DFT results

We ran PET-OMat-S (machine-learned potential) on Sn substituting for Ga in a sheet of GaSF (1 in 12) and found that its substitution energy is 1.68 eV.
We ran r²SCAN on orthorhombic FrCs₃CuBr₃ (space group #38) and found that its average volume per atom is 50.0 A^3/atom.
We ran rev-vdW-DF2 on Sc8TaSbS4 (space group Amm2) (remark: doubtful: it includes the strain energy of another functional's geometry) and found that its ΔH_mix relative to Sc₄SbS₂ (Cmcm) and Sc₄TaS₂ (Cmcm) is -4.096 meV/atom.
We ran r²SCAN on triclinic Pd₈Ni₃Pt (space group #1) and found that its D(E) averaged from about 0.4 eV below to about 0.4 eV above EF is 0.956 states/eV per atom, its DOS spin polarization near EF is -43.93 % and its maximum local spin moment is 1.205 μ_B.
When monoclinic ordered Ga₀.₆Al₀.₄P (100) (space group #5) (12.9 Å thick film) is calculated with HSE, the surface formation energy is 1.40 J m⁻².
We ran HSE on the (100) surface of Cs2PtH4 (space group P42/mnm) (9.1 Å film) and found that its slab thickness d between the centres of the outermost atoms is 8.239 Å and its separation of the closest pair of atoms is 1.639 Å.
We ran GGA-PBEsol on tetragonal Y₅AuTe₄ (001) (space group #87) (6.1 Å thick film) and found that its electron work function is 3.40 eV.
We ran BEEF-vdW on a lead atom occupying a gallium lattice site in rhombohedral Pd₄Ga₃Ge (space group #146) (1 in every 12 substituted) and found that its D(E) averaged from about 0.4 eV below to about 0.4 eV above EF is 0.269 states/eV per atom.
We ran SCAN+rVV10 on tetragonal SrTiIr (100) (space group #129) (6.4 Å thick film) and found that its D(E) averaged from about 0.2 eV below to about 0.2 eV above EF is 1.120 states/eV per atom.
We ran GGA-PBEsol on Ag2Cu2Cd2SnGeSe8 (space group C2) and found that its formation energy is -0.30 eV atom⁻¹.
When cubic La₂NiGa₆ (space group #225) is calculated with r2SCAN+rVV10, the formation energy is -0.63 eV atom⁻¹.
We ran HSE on a neutral Ni-on-Cu antisite (next to 6 Cu and 6 Ni) in Ni2Cu7 (space group P-31m) (27-atom cell) and found that its D(E) averaged from about 0.4 eV below to about 0.4 eV above EF is 0.344 states/eV per atom.
When rhombohedral TaCo₂Ni (0001) (space group #166) (18.5 Å thick film) is calculated with r²SCAN (remark: doubtful: it includes the strain energy of another functional's geometry), the surface formation energy is 2.60 J m⁻².
We ran DFT-LDA on tetragonal TiPd₄ (space group #87) (remark: doubtful: it includes the strain energy of another functional's geometry) and found that its formation energy is -0.49 eV atom⁻¹.
When triclinic In₅SnAs₃Te (space group #1) is calculated with PET-OMat-S (machine-learned potential), the average volume per atom is 32.7 A^3/atom.
We ran N12-SX on Ba2NiB2O6 (space group C2/m) and found that its maximum local spin moment is 1.757 μ_B.
When Hf4Pt4AlInSb2 (space group I-4) is calculated with HSE (remark: doubtful: it includes the strain energy of another functional's geometry), the ΔH_mix relative to Hf₂Pt₂InSb (I4̄2d) and Hf₂Pt₂AlSb (I4̄2d) is -0.045 meV/atom.
We ran PBEsol+D3(BJ) on Cu2Bi2O2SSe (space group P4mm) and found that its harmonic mean of the directional hole effective masses is 0.563 m0.
We ran GGA-PBEsol on monoclinic In₃Ga₃P₄Sb₂ (space group #8) and found that its formation energy is -0.17 eV atom⁻¹.
When an yttrium atom occupying a barium lattice site in Ruddlesden-Popper barium orthostannate (1 in every 10 substituted) is calculated with r²SCAN (remark: doubtful: a missing or small moment may come from starting with too little spin, or none), the substitution energy is 0.73 eV.
When Si substituting for As in Sc3AsS2 (space group P-3m1) (1 in 4) is calculated with PBEsol+SOC, the D(E) averaged from about 0.4 eV below to about 0.4 eV above EF is 0.397 states/eV per atom.
When triclinic Li₄Ge₂S₃O₃ (space group #1) is calculated with r²SCAN, the formation energy is -1.41 eV atom⁻¹.
When a mercury atom occupying an aluminum lattice site in rhombohedral CrAlF₆ (space group #148) (1 in every 4 substituted) is calculated with r²SCAN, the a is 4.892 Å, the lattice constant c is 13.39 Å, the average nearest-neighbor distance at the 6-coordinate dopant site is 2.198 Å and the per-atom volume change ΔV/V0 is 3.154 %.
When a carbon atom occupying a nitrogen lattice site (next to 3 In, 2 Sc and 1 Y) in orthorhombic Y₂ScInN₄ (space group #25) (1 in every 16 substituted) is calculated with r²SCAN, the substitution energy is 3.44 eV.